Formula; Symmetry; Method; Result
monoclinic Pd2SbTe2; C2/m; DFT-r2SCAN; volume 23.2 Å³ per atom
monoclinic Ba3Al2Se6; C2/c; r2SCAN+rVV10; "energy above hull 7 meV/atom; cohesive energy 4.60 eV/atom; density 4.72 g/cm³"
orthorhombic Y3Ru2Ge7; Cmmm; DFT-r2SCAN; "permittivity at 633 nm (ε1) 2.0; permittivity at 633 nm (ε2) 21"
C26H19N3O6; C2; r2SCAN+rVV10; volume 9.9 Å³ per atom
orthorhombic RbPbPS4; P2_12_12_1; r2SCAN+rVV10; mean electron effective mass 0.84 electron masses
monoclinic C11H21N2O5P; P2_1; r2SCAN+rVV10; "electron mass (along a) 2.8 m_e; electron mass (along b) 36 m_e"
SrLuSi4N7; P63mc; DFT-r2SCAN; theoretical band gap 3.58 eV
SrMg4Ga; Cmcm; DFT-r2SCAN; resistivity times mean free path along worst axis 24.5 ×10⁻¹⁶ Ω m²